Y3LuGa3B [Cm] by MACE-MPA-0 (machine-learned potential) → bulk modulus K 61 GPa